Calculated properties

Formula	Theory	Remark	log10 of the desorption rate constant in s⁻¹ at 200 °C	log10 of the desorption rate constant in s⁻¹ at 300 °C	log10 of the desorption rate constant in s⁻¹ at 400 °C
PH3 adsorbed on Mo/Si-terminated tetragonal MoSi2(110)	detailed balance with unit sticking on r²SCAN+rVV10//rev-vdW-DF2	the same calculation in rev-vdW-DF2 missed its lab check on binding energies	-0.8	2.0	3.9
cyclic C(CH2CH3)CH2CH2CHCHCH adsorbed on the Mo(110) surface	detailed balance with unit sticking on rev-vdW-DF2	this method missed its lab check on binding energies	-10.5	-5.3	-1.8
CH3N(CH3)CH2CH2NCH2 on the Si-terminated (111) surface of CoSi2	detailed balance with unit sticking on optB88-vdW//rev-vdW-DF2	the same calculation in rev-vdW-DF2 missed its lab check on binding energies	0.0	3.5	6.0
O2 adsorbed on the Ru (0001) facet	detailed balance with unit sticking on rev-vdW-DF2	this method missed its lab check on binding energies; some starts fell apart, so it may be short-lived	5.8	7.5	8.7
I2 adsorbed at the (011) face of IrSi with Si termination (axis convention b < a < c)	detailed balance with unit sticking on RPBE//rev-vdW-DF2	the same calculation in rev-vdW-DF2 missed its lab check on binding energies; some starts fell apart, so it may be short-lived	10.1	11.0	11.6
RhCp(CO)2 adsorbed on Rh(111)	detailed balance with unit sticking on r²SCAN+rVV10//rev-vdW-DF2	the same calculation in rev-vdW-DF2 missed its lab check on binding energies; the slab's lower magnetic state isn't used	-20.1	-13.5	-8.9
SiH4 adsorbed on Ru/Si-terminated CsCl-type RuSi(110)	detailed balance with unit sticking on rev-vdW-DF2	this method missed its lab check on binding energies; some starts fell apart, so it may be short-lived	-0.4	2.4	4.4
CO2 adsorbed on the Cu (111) facet	detailed balance with unit sticking on r²SCAN+rVV10//rev-vdW-DF2	the same calculation in rev-vdW-DF2 missed its lab check on binding energies	11.9	12.1	12.3
adsorbed CH3CH(CH3)OH on the Si termination of C49-TiSi2(021) (indexed with a < c < b)	detailed balance with unit sticking on optB88-vdW//rev-vdW-DF2	the same calculation in rev-vdW-DF2 missed its lab check on binding energies	9.8	10.9	11.6
C6H6 on the Al-terminated (110) surface of Al3Ti	detailed balance with unit sticking on r²SCAN+rVV10//rev-vdW-DF2	the same calculation in rev-vdW-DF2 missed its lab check on binding energies	10.2	11.0	11.5
HN(CH3)2* on Co/Si-terminated CoSi(100)	detailed balance with unit sticking on rev-vdW-DF2	this method missed its lab check on binding energies	2.4	4.9	6.7
CO2 adsorbed on the Ir (111) facet	detailed balance with unit sticking on r²SCAN+rVV10//rev-vdW-DF2	the same calculation in rev-vdW-DF2 missed its lab check on binding energies	11.4	11.7	11.9